First-principles data

formula, symmetry, system, functional, remark, result
tantalum titanium carbide TaTiC2, No. 123, "(110)-oriented surface, 6.6 Å thick", revPBE, -, vacuum work function 3.3 eV
WMoS3Se, No. 156, "neutral S_Mo defect, 24 atoms/cell", DFT-HSE06, doubtful, net μ_spin per cell 0.500 Bohr magnetons; maximum atom-resolved spin moment 0.101 Bohr magnetons
Sn2SiGe3, No. 156, -, DFT-PBEsol, -, elastic tensor component C33 124.4 GPa; elastic tensor component C44 32.72 GPa; polycrystalline Poisson's ratio ν (Hill average) 0.247; calculated Vickers hardness (empirical relation) 5.533 GPa; longitudinal sound speed in the polycrystalline material 4.612 km s⁻¹; vt (polycrystal) 2.675 km s⁻¹
Ti2SiGe3(100) surface, No. 5, 4.3 Å thick, DFT (LDA), -, vacuum work function 4.6 eV
titanium chromium carbide TiCrC2, No. 166, "neutral V_Ti defect, 28 atoms/cell", DFT-PBEsol, -, DOS within ~0.4 eV of EF 0.497 states/eV per atom
Pb5S2Se3, No. 139, -, DFT-PBEsol, -, GH 31.13 GPa; Hill Young's modulus EH 78.80 GPa; elastic tensor component C11 95.82 GPa; elastic tensor component C12 58.86 GPa; elastic tensor component C13 13.22 GPa
Sc2Ni2In intermetallic, No. 127, "(100)-oriented surface, 3.5 Å thick", DFT-r2SCAN, -, vacuum work function 3.2 eV
Ba2BiSbO4Cl2, No. 38, "neutral V_Cl defect (4-fold site), 30 atoms/cell", DFT-HSE06, -, calculated max. energy gap near EF 2.545 eV; calculated HOMO-LUMO gap 0.761 eV; net μ_spin per cell 1 Bohr magnetons; maximum atom-resolved spin moment 0.057 Bohr magnetons
tantalum niobium phosphide TaNbP4, No. 8, "Sn_Nb defect, 1 out of 6", DFT-PBEsol, -, substitution energy 4.2 eV
GaAlAsSb, P3m1, "(11-20) surface, 8.4 Å film", DFT (LDA), -, electron affinity (EA) 4.2 eV
TiTaSi4, F222, -, DFT-r2SCAN, -, lattice constant a 4.792 Å; lattice parameter b 8.297 Å; c lattice constant 8.570 Å
Na4ZrCO6(100) surface, No. 5, 9.3 Å thick, DFT (LDA), -, calculated minimum direct band gap 3.088 eV
ReSSe, No. 164, "isolated sheet, number of layers: 2", r2SCAN+rVV10, -, vacuum work function 4.3 eV
ZrTaC2, R-3m, "neutral Ta vacancy, 28-atom cell, from the pure elements", DFT-PBE, doubtful: it includes the strain energy of another functional's geometry, defect formation energy 6.3 eV
Ca3S2Se, No. 187, -, DFT-r2SCAN, -, electron effective mass m* 0.60 m_e
Zr4MnAl7 intermetallic, No. 38, -, MACE-MPA-0 (machine-learned potential), -, atomic volume 17 A^3/atom
iridium palladium nickel silicide Ir2PdNiSi4, No. 6, -, DFT-PBEsol, -, lattice constant a 5.390 Å; lattice parameter b 3.413 Å; c lattice constant 5.974 Å; volumetric mass density 10.00 g/cc; nearest-neighbor distance averaged over all atoms 2.373 Å; β (conventional cell) 90.36 degrees
GeSiO4, C2, -, DFT-PBE, -, volumetric mass density 2.803 g/cc; lattice constant a 9.004 Å; lattice parameter b 5.095 Å; c lattice constant 8.509 Å; β (conventional cell) 90.91 degrees
LuNaSSe, I41md, "(110) surface, 11.9 Å film", HSE06@PBE, -, calculated E_gap 3.2 eV
europium manganese oxide EuMnO2, No. 166, -, WC, not the ground state; doubtful, magnetic moment per atom 0.5 μB per atom
Lu2Pd2In intermetallic, No. 127, "(100)-oriented surface, 7.5 Å thick", DFT-PBE, -, calculated E_gap 0.0 eV
Pb3S2Se, P-3m1, "(11-20) surface, 6.3 Å film", MACE-MPA-0 (machine-learned potential), -, surface energy 0.4 J/m2
Nb2P2SeS, No. 5, -, DFT-PBEsol, -, atomic volume 16 A^3/atom
Zn5SeTe4, I-4, "(100) surface, 4.7 Å film", HSE06@PBE, -, calculated E_gap 2.8 eV